First-principles data

Crystal & Space group & Theory & Smallest principal value of ħω_p [eV] & Second-highest principal plasma energy divided by the highest & Solar absorptance of a flat surface [%] & Daylight transmittance at a film thickness of 10 nm [%] & −ε1/ε2 at 633 nm & Reflectance R at λ = 633 nm [%] \\
\hline
ScZrN₂ & P6₃/mmc & r²SCAN+rVV10 & 2.62 & 0.86 & 62 & 57 & 0.00 & 27 \\
InAl₂S₄ & Fd3̄m & r²SCAN & 3.45 & 1 & 65 & 87 & 0.00 & 9 \\